{"formula": "GdY2Sc3O6(O2)3", "sg": "Cm", "xc": "PBE0", "crystal density [g/cm^3]": 5.18, "decomposition energy (negative if stable) [meV/atom]": 106}
{"formula": "La4Sb3", "sg": "I-43d", "xc": "r2SCAN+rVV10", "crystal density [g/cm^3]": 6.75, "decomposition energy (negative if stable) [meV/atom]": -1, "cohesive energy [eV/atom]": 4.93, "density of states at the Fermi level [per eV per atom]": 1.14}
{"formula": "NaLi5MgTe4", "sg": "Cmcm", "xc": "r2SCAN+rVV10", "crystal density [g/cm^3]": 3.38, "decomposition energy (negative if stable) [meV/atom]": 43, "cohesive energy [eV/atom]": 3.02}
{"formula": "SrTaN2", "sg": "P4/nmm", "xc": "r²SCAN", "crystal density [g/cm^3]": 7.77, "cohesive energy [eV/atom]": 6.01, "density of states at the Fermi level [per eV per atom]": 0.562}
{"formula": "RaO2", "sg": "I4/mmm", "xc": "r²SCAN", "crystal density [g/cm^3]": 7.89, "decomposition energy (negative if stable) [meV/atom]": -202, "cohesive energy [eV/atom]": 4.35}
{"formula": "Cs2S8O25", "sg": "P1", "xc": "r2SCAN+rVV10", "crystal density [g/cm^3]": 2.57, "decomposition energy (negative if stable) [meV/atom]": 27, "cohesive energy [eV/atom]": 4.16}
{"formula": "Sm2HfN3", "sg": "Fddd", "xc": "r²SCAN", "crystal density [g/cm^3]": 10.10, "decomposition energy (negative if stable) [meV/atom]": 6, "density of states at the Fermi level [per eV per atom]": 0.18}
{"formula": "Mg15BeS16", "sg": "I-43m", "xc": "r2SCANh", "crystal density [g/cm^3]": 2.09, "decomposition energy (negative if stable) [meV/atom]": 45}
{"formula": "Rh4AuSb12", "sg": "Im-3", "xc": "r²SCAN", "crystal density [g/cm^3]": 8.47, "decomposition energy (negative if stable) [meV/atom]": 84, "cohesive energy [eV/atom]": 3.59, "density of states at the Fermi level [per eV per atom]": 0.45}
{"formula": "Cs3VTe4", "sg": "Pnma", "xc": "r2SCAN+rVV10", "crystal density [g/cm^3]": 4.53, "decomposition energy (negative if stable) [meV/atom]": -8, "cohesive energy [eV/atom]": 3.15}
{"formula": "Sc5Ta6N12", "sg": "R-3m", "xc": "GGA-PBEsol", "crystal density [g/cm^3]": 10.16, "decomposition energy (negative if stable) [meV/atom]": 48, "density of states at the Fermi level [per eV per atom]": 0.22}
{"formula": "Cs2K2PdTe2Cl2", "sg": "Cmmm", "xc": "r2SCAN+rVV10", "crystal density [g/cm^3]": 4.36, "cohesive energy [eV/atom]": 3.26}
{"formula": "Nb5SbSe3", "sg": "P21/c", "case": "nonmagnetic calculation", "xc": "r2SCAN+rVV10", "crystal density [g/cm^3]": 7.84, "cohesive energy [eV/atom]": 5.68, "density of states at the Fermi level [per eV per atom]": 0.413}
{"formula": "zinc-blende boron phosphide", "xc": "r²SCAN", "crystal density [g/cm^3]": 2.97, "decomposition energy (negative if stable) [meV/atom]": -294, "cohesive energy [eV/atom]": 5.27, "experimental value": "density 2.9 g/cm³, cohesive energy 984 kJ/mol (heats of formation)"}
{"formula": "ilmenite-type magnesium metagermanate", "xc": "r²SCAN", "crystal density [g/cm^3]": 4.96, "decomposition energy (negative if stable) [meV/atom]": 9, "cohesive energy [eV/atom]": 5.16, "experimental value": "density 4.97 g/cm³ (ilmenite)"}
{"formula": "Bi2PtIr2Te4", "sg": "P-3m1", "xc": "r2SCAN+rVV10", "crystal density [g/cm^3]": 11.15, "decomposition energy (negative if stable) [meV/atom]": 67, "cohesive energy [eV/atom]": 4.33, "density of states at the Fermi level [per eV per atom]": 0.56}
{"formula": "CsIr4Ga2Sn2", "sg": "I4/mmm", "xc": "r²SCAN", "crystal density [g/cm^3]": 10.82, "decomposition energy (negative if stable) [meV/atom]": 83, "cohesive energy [eV/atom]": 4.83, "density of states at the Fermi level [per eV per atom]": 0.49}
{"formula": "Ga8SbAs7", "sg": "P-42m", "xc": "r²SCAN", "crystal density [g/cm^3]": 5.32, "cohesive energy [eV/atom]": 3.25}
{"formula": "MgMn3Au2Te12", "sg": "P2/m", "xc": "r²SCAN", "crystal density [g/cm^3]": 6.67, "decomposition energy (negative if stable) [meV/atom]": 24, "cohesive energy [eV/atom]": 2.85, "density of states at the Fermi level [per eV per atom]": 0.23}
{"formula": "CaHf3N4", "sg": "Pmmm", "xc": "r2SCAN+rVV10", "crystal density [g/cm^3]": 10.95, "cohesive energy [eV/atom]": 7.13, "density of states at the Fermi level [per eV per atom]": 0.185}
{"formula": "NiIrIn3", "sg": "P21/m", "xc": "GGA-PBEsol", "crystal density [g/cm^3]": 10.78, "decomposition energy (negative if stable) [meV/atom]": 27, "density of states at the Fermi level [per eV per atom]": 0.45}
{"formula": "Co2NiGe7", "sg": "I4/mmm", "xc": "r²SCAN", "crystal density [g/cm^3]": 7.71, "decomposition energy (negative if stable) [meV/atom]": 155, "cohesive energy [eV/atom]": 4.07, "density of states at the Fermi level [per eV per atom]": 0.47}
{"formula": "Al3AsP2", "sg": "P31m", "xc": "r2SCAN+rVV10", "crystal density [g/cm^3]": 2.85, "cohesive energy [eV/atom]": 4.24}
{"formula": "Ru4Pt3", "sg": "I4/mmm", "xc": "r²SCAN", "crystal density [g/cm^3]": 16.45, "decomposition energy (negative if stable) [meV/atom]": 1, "cohesive energy [eV/atom]": 6.06, "density of states at the Fermi level [per eV per atom]": 0.75}